{"compound": "RhAl", "space_group": "Pm-3m", "system": "dissolved W, rich limits set by the pure elements or spontaneous vacancies, ignoring other compounds", "method": "r2SCAN", "remark": "this method missed its lab check", "Rh-rich equilibrium activation enthalpy of diffusion via V_Rh, with its most stable site as the zero of energy [eV]": 6.70, "Rh-rich equilibrium activation enthalpy of diffusion via V_Al, with its most stable site as the zero of energy [eV]": 3.23, "Al-rich equilibrium activation enthalpy of diffusion via V_Rh, with its most stable site as the zero of energy [eV]": 3.79, "Al-rich equilibrium activation enthalpy of diffusion via V_Al, with its most stable site as the zero of energy [eV]": 7.45}